Calculated properties

compound	method	magnetic moment [μB/atom]
CsCl-type MnRh	rSCAN	2.1